First-principles data

Compound	Space group	Method	Enthalpy of formation [eV atom⁻¹]
Ge3Si3C2	Pmm2	PET-OMat-S (machine-learned potential)	0.38
Ba4SiGeTe8	Pm	GGA-PBEsol	-1.04